Calculated properties

ωB97M(2)//PBE0-D3(BJ) predicts that the gas-phase reaction Ge(allyl)Me3 → GeMe3 + allyl (remark: not checked against measurements) has a bond dissociation enthalpy at 298 K of 280.7 kJ/mol.
ωB97M-V//ωB97X-D3(BJ) gives gaseous Zn(tBu)2 (name: bis(tert-butyl)zinc) (remark: not checked against measurements) an adiabatic IE of 7.34 eV.
transition-state theory on r2SCAN+rVV10 predicts that H2 adsorbed on a full inhibitor layer of acetylacetone (enol) (bound by Hacac + OH* → C5H7O2* + H2O; 3.0 per nm²) on hydroxylated monoclinic ZrO2(-111) facet bearing 4.5 bridging OH groups per square nanometer (in-plane cell area 1.33 nm², pressure of the gas 10 Pa) (remark: this method missed its lab check on layers' densities and losses) has a log10 of the fractional coverage of physisorbed or chemisorbed intact molecules in equilibrium with the gas at 250 °C, not counting reactions of -8.7.
PBEsol gives B4 Al0.83Sc0.17N with 4.17% cation deficiency and 4.17% nitrogen deficiency in the form of charge-compensating vacancies (no applied stress, one SQS realization with cell contents Al38Sc8N46) a basal-plane static dielectric constant at fixed strain of 9.41 and a clamped static relative permittivity along the c axis of 13.62.